C$_{13}$H$_{14}$CoN$_{2}$O$_{8}$S$_{2}$ [P-1, no. 2] | r2SCAN+rVV10 | local magnetic moment on Co: 2.60 μB
La$_{5}$CoGa [C2/c, no. 15] | r2SCAN | local magnetic moment on Co: 0.04 μB
Rb$_{2}$LiU$_{2}$S$_{6}$ [C2/m, no. 12] | r2SCAN+rVV10 | local magnetic moment on U: 1.56 μB
VMnB$_{2}$ [Amm2, no. 38] | r2SCAN | local magnetic moment on V: -0.24 μB | local magnetic moment on Mn: 2.40 μB
Rb$_{5}$Au$_{2}$I [I4/mcm, no. 140] | r2SCAN | local magnetic moment on I: 0.03 μB
RbTl$_{2}$Cu$_{2}$Br$_{7}$ [R32, no. 155] | r2SCAN+rVV10 | local magnetic moment on Cu: 0.46 μB
Rb$_{3}$Ce$_{3}$CrSe$_{8}$ [R-3m, no. 166] | r2SCAN+rVV10 | local magnetic moment on Ce: 0.74 μB | local magnetic moment on Cr: 3.03 μB
CrPTe [P2$_{1}$3, no. 198] | r2SCAN | local magnetic moment on Cr: 2.89 μB | local magnetic moment on P: -0.15 μB | local magnetic moment on Te: -0.06 μB
InCrF$_{6}$ [C2/m, no. 12] | r2SCAN+U+rVV10 | local magnetic moment on Cr: 2.40 μB
NpSnCl6 [R-3] | r2SCAN+rVV10 | local magnetic moment on Np: 2.88 μB
Li$_{2}$CeUS$_{4}$ [P2/m, no. 10] | r2SCAN | local magnetic moment on Ce: 1.05 μB | local magnetic moment on U: 2.49 μB
Eu$_{2}$GeRuO$_{8}$ [P1, no. 1] | r2SCAN | local magnetic moment on Ru: 0.78 μB